Task: estimate the r2SCAN+rVV10 result for vacancy-compensated Be-doped HfO2 in the antipolar Pbca structure, 9.38% Be on cation sites, 4.69% V_O on O sites (stress-free, one quasi-random Hf29Be3O61 cell) (remark: not checked against measurements).
Answer: shortest pseudocubic lattice parameter 4.995 Å, intermediate pseudo-cubic cell parameter 5.061 Å and longest pseudocubic axis 5.190 Å

Task: estimate the transition-state theory on ωB97M-V//r2SCAN+rVV10 result for the reaction O-H* + MoO2Cl2 → O-MoO2Cl* + HCl at a full inhibitor layer of 1,2,4-triazole (bound by triazole + OH* → C2H2N3* + H2O; 2.7 per nm²), less one molecule per cell, on a-Al2O3 slab with 7.2 surface OH per nm² (1.11 nm² cell, gas at 10 Pa) (remark: not checked against measurements; one patch of a glass that a learned potential made; the slab has a lower form; with estimated vibrations).
Answer: Arrhenius activation energy of the reaction from the adsorbed state at 400 °C 0.77 eV, base-10 logarithm of the unimolecular rate constant from the adsorbed state in s⁻¹ at 400 °C 7.4 and log10 of the reaction probability per impingement at T = 400 °C 0.0

Task: estimate the rev-vdW-DF2 with HSE06 band edges result for F on O's site in rutile TiO2 (P42/mnm) (with the pure elements as reservoirs) (remark: not checked against measurements).
Answer: formation energy for EF in the middle of the band gap -1.61 eV and energetically most favorable charge state, Fermi level halfway between VBM and CBM 1 e

Task: estimate the optB88-vdW//rev-vdW-DF2 result for the reaction RhF6(g) + (CH3)3CNH2(g) → Rh(s) + CH3CCH(g) + HCN(g) + 6 HF(g) (remark: this method missed its lab check, putting depositions too far uphill).
Answer: reaction energy (electronic) -1.67 eV, ΔrG at 200 °C, pi = 1 bar for every gas -6.36 eV, ΔrG at 300 °C, pi = 1 bar for every gas -7.25 eV and ΔrG at 400 °C, pi = 1 bar for every gas -8.14 eV

Q: What does DFT-r2SCAN give for F on O's site in amorphous In-Ga-Zn oxide (In:Ga:Zn = 1:1:4) (at an O site originally bonded to Ga at 1.84 Å, Ga at 1.88 Å, Zn at 2.02 Å, Zn at 2.25 Å, Fermi level at the conduction band minimum, against ½F2 and ½O2) (remark: a learned potential made the glass; not checked against measurements; one site in one model; includes a lasting rearrangement of the glass)?
A: The formation energy in charge state +1 is -1.18 eV.

Task: estimate the r2SCAN+rVV10 result for gallium- and tantalum-codoped Hf0.5Zr0.5O2, space group Pbcn (No. 60), cation-site fractions 12.5% Ga and 12.5% Ta (stress-free, one quasi-random Hf12Zr12Ga4Ta4O64 cell).
Answer: average volume per cation 35.41 Å3

Q: What does rev-vdW-DF2 on r2SCAN+rVV10 geometries give for one Pd adatom on free-standing 1L 1H-MoS2 with one substitutional Nb (Nb_Mo) (remark: not checked against measurements)?
A: The out-of-plane migration barrier through the layer from the landing site is 5.06 eV.

Q: What does r2SCAN-D4/SMD//B3LYP-D4 with no outer waters and a literature proton hydration energy give for the aqueous equilibrium [Ir(OH)4(H2O)2] ⇌ [Ir(OH)5(H2O)]⁻ + H⁺ (remark: the same calculation in ωB97M-V/SMD missed its lab check; the method's mean absolute error on like measurements is 4.0 log units)?
A: The pK_a at 25 °C is 5.7.

Q: What does r2SCAN-D4//ωB97X-D3(BJ) give for the splitting of a free AsO2(OH) molecule into neutral AsO(OH) and O fragments (remark: not checked against measurements)?
A: The bond dissociation energy D_0 is 3.00 eV.

Q: What does r2SCAN with HSE06 band edges give for interstitial C in ZrO2 (Pca21) (with the pure elements as reservoirs) (remark: a lower state may be missing; not checked against measurements)?
A: The formation energy for EF in the middle of the band gap is 4.91 eV and the energetically most favorable charge state, Fermi level halfway between VBM and CBM is 2 e.

Task: estimate the LAK + Boltzmann transport with a constant mean free path result for YRh3B2 (P6/mmm) (r2SCAN structure) (remark: the same calculation in r2SCAN missed its lab check; so anisotropic that a polycrystal's value can lie far from the mean).
Answer: Hall carrier density at 295 K from the absolute value of the average Hall coefficient 6.14 ×10²² cm⁻³ and Hall mobility per nm of mean free path at 295 K 0.816 cm2/V·s

Q: What does PBEsol + Kubo-Greenwood give for a random distribution of interstitial boron in Ta (No. 229) (6.0 per 100 lattice sites, atoms at rest, averaged over directions) (remark: not checked against measurements)?
A: The residual (zero-temperature) resistivity is 32.7 micro-ohm cm and the ρ_res/c (c = defect concentration) is 5.5 μΩ cm per % of sites.